Simulation summary

Ga2ZnSTeSe2 in P1, triclinic | PBEsol+D3(BJ) | volume 23 Å³ per atom
Cd2MgS2Se in Imm2, orthorhombic | LDA | volume 25 Å³ per atom
In3VZr2 in R-3m, rhombohedral | GGA-PBEsol | volume 20 Å³ per atom
YFrSe2 in R-3m, rhombohedral | HISS | volume 33 Å³ per atom
Fe2PtPd in P4/mmm, +0.8% biaxial strain in the (001) plane | EAM (force field) | volume 13 Å³ per atom
Pd2CaGeSi in I4mm, tetragonal | r2SCAN+D3(BJ)-ATM | volume 18 Å³ per atom
HgNa3F6 in R3, rhombohedral, at 16 GPa | PET-MAD-S 1.6 (machine-learned potential) | volume 11 Å³ per atom
AlGa2P2Sb in Cm | PET-OMAD-S (machine-learned potential) | volume 23 Å³ per atom
InGa2AsSb2 in P3m1, -3.6% biaxial strain in the (0001) plane | GGA-PBEsol | volume 27 Å³ per atom
GeSi2 in P-3m1, trigonal, -1.5% biaxial strain in the (0001) plane | GGA-PBEsol | volume 20 Å³ per atom
As4Se3 in R-3m, rhombohedral, at 1.5 GPa | rVV10 | volume 23 Å³ per atom
half-Heusler SnIrTa | rSCAN | volume 20 Å³ per atom
HfTiMoPt in I4/mmm | rev-vdW-DF2 | volume 17 Å³ per atom
HfS2Br2 in P-1 | HSE06+D3 | volume 27 Å³ per atom
Rb2Ca2SbBi in P4mm, tetragonal, +1.5% uniaxial strain along [100] | LDA | volume 39 Å³ per atom
PdO2 in P63mc, hexagonal, +0.5% biaxial strain in the (0001) plane | rev-vdW-DF2 | volume 12 Å³ per atom
In2Pt2Ba in I4/mmm, tetragonal, at 3 GPa | MACE-MPA-0 (machine-learned potential) | volume 24 Å³ per atom
Cu3O in P-31m | r²SCAN | volume 11 Å³ per atom
Pb3Si5 in Cm, monoclinic | LAK | volume 28 Å³ per atom
PbSnGe2Si2 in P-1, triclinic | r²SCAN | volume 26 Å³ per atom
SnCd3Se4 in I-42m, tetragonal | r2SCAN+SOC | volume 31 Å³ per atom
NbAlO4 in I-4m2, tetragonal, -2% biaxial strain in the (001) plane | SCAN | volume 11 Å³ per atom
Sc4Se3O4 in Amm2 | GGA-PBEsol | volume 15 Å³ per atom
Zr4Ta2C3 in P3m1, trigonal | SevenNet-0 (machine-learned potential) | volume 16 Å³ per atom
RuNbB in P-62m, hexagonal | r²SCAN | volume 12 Å³ per atom
AlIn3P2As2 in C2, monoclinic | HSEsol+SOC | volume 25 Å³ per atom
AlIn3P3As in Pmm2, orthorhombic | HSE | volume 25 Å³ per atom
AlCuRu2 in Fm-3m, cubic | r²SCAN | volume 13 Å³ per atom
Ti3Ta2C2N3 in P-6m2, hexagonal | vdW-DF-cx | volume 10 Å³ per atom
SrHOI in P63mc, hexagonal, at 1.5 GPa | r²SCAN | volume 22 Å³ per atom
SnSiGe2 in Pmm2, at 3 GPa | HSE | volume 24 Å³ per atom
Sn3GaC3N in Pm, monoclinic | HSE | volume 15 Å³ per atom